| Formula | Space group | Theory | Average Bader volume of Ba [Å³] | Average Bader volume of Sn [Å³] | Average Bader volume of As [Å³] |
|---|---|---|---|---|---|
| monoclinic Ba2SnAs2 | P2_1/c, monoclinic | r2SCAN+rVV10 | 28.8 | 29.1 | 39.6 |